Calculated properties

Q: What does GGA-PBEsol give for a sheet of GeSe?
A: The ionization potential is 4.3 eV.

Q: What does HSEsol give for a 2D sheet of ordered Sn0.5Ge0.5S2 (-1% uniaxial strain in its plane, at right angles to a shortest lattice vector)?
A: The ionization potential is 7.2 eV.

Q: What does GGA-PBEsol give for a 2D sheet of tin monoxide (SnO) (+6% biaxial strain in its plane)?
A: The ionization potential is 5.1 eV.

Q: What does GGA-PBE give for a 2D sheet of tin diselenide (SnSe2) (+2% biaxial strain in its plane)?
A: The ionization potential is 6.2 eV.

Task: estimate the GGA-PBE result for a 2D sheet of ordered InSe0.5S0.5 (+4.8% uniaxial strain along a shortest lattice vector) (remark: doubtful).
Answer: ionization potential 6.1 eV

Q: What does HSE06@PBE give for a 2D sheet of PtZrSSe3 (+0.75% biaxial strain in its plane) (remark: doubtful)?
A: The ionization potential is 5.9 eV.

Q: What does r2SCAN meta-GGA give for a 2D sheet of SnPtSe4 (+2.4% uniaxial strain in its plane, at right angles to a shortest lattice vector)?
A: The ionization potential is 5.8 eV.

Task: estimate the WC result for a 2D sheet of ordered Hf0.8Zr0.2S2.
Answer: ionization potential 6.3 eV

Task: estimate the r2SCAN meta-GGA result for a 2D sheet of indium monotelluride (InTe).
Answer: ionization potential 5.7 eV

Q: What does DFT-LDA give for a 2D sheet of germanium monoxide (GeO)?
A: The ionization potential is 5.9 eV.

Task: estimate the GGA-PBEsol result for a 2D sheet of Ga2BiSbSe3Te3 (remark: doubtful).
Answer: ionization potential 5.3 eV

Q: What does AM05 give for a 2D sheet of HfSn3S7Se (on the lattice of TiSn3S7Se)?
A: The ionization potential is 6.3 eV.

Task: estimate the HSE06 hybrid DFT result for a 2D sheet of molybdenum disulfide (MoS2) (+1.5% uniaxial strain in its plane, at right angles to a shortest lattice vector, other dimensions held).
Answer: ionization potential 6.4 eV

Q: What does GGA-PBE give for a sheet of Zr3SnS8?
A: The ionization potential is 6.6 eV.

Task: estimate the GGA-PBEsol result for a 2D sheet of VSeTe (+3% uniaxial strain along a shortest lattice vector, other dimensions held).
Answer: ionization potential 5.4 eV

Q: What does r2SCAN meta-GGA give for a 2D sheet of Sb6SSe2Te6 (remark: doubtful)?
A: The ionization potential is 5.1 eV.